Calculated properties

r2SCAN+rVV10 gives monoclinic CaBiO₂Cl [P2₁/m] a heat of formation of -2.29 eV/atom.